Calculated properties

According to DFT-HSE06, Ti3Zn2Ga in P-3m1 has a density of states within about 0.2 eV of the Fermi level of 0.545 states/eV per atom.

According to AM05, tetragonal V2ZrScP2 in I4mm, no. 107 has a density of states within about 0.2 eV of the Fermi level of 0.415 states/eV per atom.

At the optB88-vdW level, CoSi in Pnma (+2.4% biaxial strain in the (001) plane) shows a density of states within about 0.2 eV of the Fermi level of 0.771 states/eV per atom, an energy relative to the unstrained cell of 13.17 meV/atom and a mean in-plane stress, positive in tension of 6.934 GPa.

According to optB88-vdW, hexagonal InHf2N in P63/mmc, no. 194 has a density of states within about 0.2 eV of the Fermi level of 0.366 states/eV per atom.